DFT results

Crystal, Space group, Case, Theory, Remark, Result, lab value
trigonal GeBi2Sb2Te7, #156, "Pb-for-Bi substitution (site 1 of 2), 1 out of 6", rev-vdW-DF2, -, a 4.336 angstrom; c-axis lattice parameter 23.72 angstrom; average nearest-neighbor distance at the 6-coordinate dopant site 3.212 angstrom; relative change in volume per atom -0.379 %, -
hexagonal MoPBr, #186, "nanosheet, layer number N = 1", r2SCAN+D3(BJ)-ATM, doubtful, ionization energy 6.2 eV, -
hexagonal tungsten disilicide (0001) surface, -, 11.0 Å thick layer, DFT (PBEsol), -, surface energy γ 2.2 J/m², -
orthorhombic Hf4CN (010) surface, #65, 7.6 Å thick layer, DFT-LDA, -, N(E) within ~0.2 eV of EF 0.808 states/eV per atom, -
hexagonal NbMoN2, #187, -, DFT (PBEsol), -, bulk modulus B 355 GPa, -
zinc selenide, -, "thin (110)-oriented layer, about 12 Å thick, with tellurium in place of the outermost selenium", PBE+D3(BJ), -, ionization energy 5.0 eV, -
trigonal TiNbCN, #156, -, r2SCAN meta-GGA, -, N(E) within ~0.4 eV of EF 0.586 states/eV per atom, -
monoclinic ordered In0.25Ga0.25Al0.5N, #6, "neutral vacancy on the N sublattice (site 3 of 4), simulation box of 32 atoms", DFT (PBEsol), doubtful, total spin magnetic moment of the cell 0.190 μ_B; largest on-site spin moment 0.028 μ_B, -
wurtzite zinc sulfide (11-20) surface, #186, 7.7 Å thick layer, DFT (PBEsol), doubtful: it includes the strain energy of another functional's geometry, surface energy γ 0.5 J/m², -
TaWMo2Si8, Pmmm, "neutral O interstitial, 24-atom cell", r2SCAN+rVV10, -, N(E) within ~0.4 eV of EF 0.185 states/eV per atom, -
rocksalt tin selenide, #225, -, DFT (PBEsol), -, formation enthalpy -0.4 eV atom⁻¹, SnSe (Pnma): formation enthalpy = -94.1 kJ/mol (298 K)
chalcopyrite BeSiAs2, I-42d, "neutral As vacancy, 32-atom cell, from the pure elements", DFT (PBEsol), -, formation energy 3.2 eV, -
rhombohedral AuAgIn (11-20) surface, #160, 4.7 Å thick layer, DFT (PBEsol), -, work function Φ 4.7 eV, -
orthorhombic ordered Zr0.75Ti0.25Se2, #25, "nanosheet, layer number N = 1", DFT-LDA, doubtful: it includes the strain energy of another functional's geometry, formation enthalpy -1.1 eV atom⁻¹, -
trigonal Al3BAs4, #156, "C-for-As substitution (site 4 of 4), 1 out of 16", PBE+D3, doubtful: it includes the strain energy of another functional's geometry, substitution energy E_sub 1.0 eV, -
monoclinic ordered In0.25Ga0.5Al0.25Sb, #8, -, DFT (PBE), -, formation enthalpy -0.1 eV atom⁻¹, -
tetragonal IrMn, #123, -, DFT (PBEsol), doubtful, largest on-site spin moment 1.107 μ_B, -
trigonal Cd3Zn3S5Se, #156, "neutral vacancy on the Cd sublattice (site 1 of 3), 36 atoms per supercell, pure elements as reference", DFT-LDA, doubtful: it includes the strain energy of another functional's geometry, formation energy 4.0 eV, -
monoclinic Nb4TaVC2N4, #8, -, r2SCAN meta-GGA, -, avg. distance from V to its 6 NNs 2.203 angstrom; avg. distance from Ta to its 6 NNs 2.209 angstrom, -
tetragonal MnFeCo3Ni3, #99, "Pd-for-Ni substitution (next to 4 Co, 4 Fe and 4 Ni), Pd doping level: 16.7%", DFT (PBEsol), -, N(E) within ~0.4 eV of EF 1.235 states/eV per atom; spin polarization near the Fermi level -6.34 %; total spin magnetic moment of the cell 22.19 μ_B; largest on-site spin moment 2.751 μ_B, -
orthorhombic CoNiSi4 (100) surface, #59, 7.5 Å thick layer, DFT-LDA, doubtful: it includes the strain energy of another functional's geometry, surface energy γ 1.9 J/m², -
monoclinic ordered GeSn1.5Si0.5N4, #6, -, GLLB-SC, doubtful, harmonic mean of the directional hole effective masses 4.704 m₀, -
rutile hafnium oxide (001) surface, -, 4.9 Å thick layer, DFT (PBE), -, electron affinity (EA) 2.2 eV, HfO2 (phase not stated): electron affinity = 2.7 eV
rhombohedral Mg2AsI (11-20) surface, #160, 6.7 Å thick layer, HSE06@PBE, -, ionization energy 5.4 eV, -